- Ba2NiF6 (I4/mmm): r2SCAN+U mean spins with what they induce (Ni) 2 μB
- EuIn2P2 (P63/mmc): r2SCAN+U mean spins with what they induce (Eu) 6.98 μB
- rhombohedral MnO2 (manganese oxide) (R-3m): r2SCAN+U+rVV10 mean spins with what they induce (Mn) 3 μB
- CuMg9O10 (C2/m): r²SCAN mean spins with what they induce (Cu) 1 μB
- monoclinic CCaCl2EuN2 (Cm): r2SCAN+U mean spins with what they induce (Eu) 6.99 μB
- monoclinic CaEuBr4 (calcium europium bromide) (P2/m): r2SCAN+U mean spins with what they induce (Eu) 6.97 μB
- BaV(PO4)2 (P-1): r2SCAN+U mean spins with what they induce (V) 1 μB
- trigonal EuMgCdP2 (europium magnesium cadmium phosphide) (P3m1): r2SCAN+U mean spins with what they induce (Eu) 6.99 μB
- T-La2CuO4 (I4/mmm): r²SCAN mean spins with what they induce (Cu) 0.63 μB
- monoclinic MnAl2I8 (manganese aluminum iodide) (C2/m): r2SCAN+U+rVV10 mean spins with what they induce (Mn) 5 μB
- RbNiThS3 (Cmcm): r2SCAN+rVV10 mean spins with what they induce (Ni) 1 μB
- GaZrMoO6 (P42nm): r2SCAN+U mean spins with what they induce (Mo) 1 μB